Calculated properties

r2SCAN on HSE06 geometries predicts that substitutional Pb on the Hf site in monoclinic hafnium oxide (P2_1/c, No. 14) (charge +1, spin 1/2, about C1 symmetry, nucleus: Pb with 7 O at 2.10 to 2.35 Å, part of the defect, 2.35 Å from the atom with the most spin) has an integrated spin magnetization in the atom's Voronoi volume of -0.004 electrons.

r2SCAN with semicore states gives an O atom (bonded to 2 In and 1 Ga at 1.91 to 2.12 Å) in amorphous In-Ga-Zn oxide (In:Ga:Zn = 3:2:1) (defect-free, quenched sample 3) (remark: such values missed their lab check; a learned potential made the glass) a ¹⁷O QCC (C_Q) of 3.19 MHz.

PBE0-D3(BJ)//ωB97X-D3(BJ) predicts that the gas-phase dissociative electron attachment e⁻ + BCl2(hfac) → BCl(hfac) + Cl⁻ (hfac: hexafluoroacetylacetonato) (remark: not checked against measurements) has a thermodynamic threshold energy at 0 K of -0.98 eV.

GGA-PBEsol predicts that BePd3 (Cmcm, No. 63) (remark: not checked against measurements) has a specific Sharvin conductance, (001) plane of 0.528 ×10¹⁵ S/m², a specific Sharvin conductance, (100) plane of 0.780 ×10¹⁵ S/m², a specific Sharvin conductance, (010) plane of 0.565 ×10¹⁵ S/m², a specific Sharvin conductance, (110) plane of 0.755 ×10¹⁵ S/m², a specific Sharvin conductance, (101) plane of 0.738 ×10¹⁵ S/m² and a specific Sharvin conductance, (011) plane of 0.518 ×10¹⁵ S/m².